Task: estimate the B1WC result for ordered GeS1.5Se0.5 [Pm].
Answer: calculated band gap 0.98 eV

Q: What does optB88-vdW give for CoNiB2 [Amm2] (at 12 GPa)?
A: The calculated band gap is 0.00 eV.

Task: estimate the DFT (r2SCAN) result for ZrIrLiAl [F-43m] (lattice fixed to that of ZrIrCuAl).
Answer: calculated band gap 0.00 eV

Task: estimate the DFT (PBEsol) result for CdMg3SeTe3 [R3m] (at 2 GPa).
Answer: calculated band gap 1.28 eV

Q: What does hybrid DFT (HSE06) give for ZrGeSb [P4/nmm] (uniaxial [001] strain of +2%, laterally clamped)?
A: The calculated band gap is 0.00 eV.

Q: What does WC give for Ta2NbRu6Pt3 [C2/m] (under an applied pressure of 4 GPa)?
A: The calculated band gap is 0.00 eV.

Q: What does TASK give for HfSnS4 [P-3m1]?
A: The calculated band gap is 1.89 eV.

Task: estimate the PBEsol+DMFT result for PtIrCu2 [Fm-3m].
Answer: calculated band gap 0.00 eV